Simulation summary

* α-alumina, Ga dopant on an Al site paired with a Mg dopant on an Al site, charge state +2, total spin 3/2, approximate point group C1: r2SCAN on HSE06 geometries net spin on all the Al atoms -0.06 electrons, net spin on all the Ga atoms 0.00 electrons, net spin on all the Mg atoms 0.00 electrons, net spin on all the O atoms 3.06 electrons
* wurtzite aluminum nitride, Mg dopant on an Al site paired with H in an interstitial position, spin-1/2 center with charge -1, near-Cs symmetry: r2SCAN on HSE06 geometries (remark: this charge is never the stable one) net spin on all the Al atoms 0.08 electrons, net spin on all the H atoms 0.51 electrons, net spin on all the Mg atoms 0.00 electrons, net spin on all the N atoms 0.41 electrons